Within r2SCAN+U, K4VBr6 (Im-3m, No. 229) is found to have a calculated minimum direct band gap of 3.22 eV.
Within HSE06, Pb2GeSiO6 (R-3, No. 148) is found to have a calculated minimum direct band gap of 4.30 eV.
Within r2SCAN+rVV10, Cs2FeSbSe4 (C2/m, No. 12) is found to have a calculated minimum direct band gap of 1.15 eV.
MnFeO3 (P-1, No. 2) was studied in r2SCAN+U, where its calculated minimum direct band gap equals 1.00 eV.
KC2N3 (potassium dicyanamide) (P-6, No. 174) (NM calculation) was studied in r2SCAN, where its calculated minimum direct band gap equals 4.40 eV.
K2ScCrO4 (R-3m, No. 166) was studied in r2SCAN+U, where its calculated minimum direct band gap equals 3.18 eV.
KCN (R3m) was studied in HSE06, where its calculated minimum direct band gap equals 7.45 eV.
K2HgO2 (I4/mmm) was studied in HSE06, where its calculated minimum direct band gap equals 3.69 eV.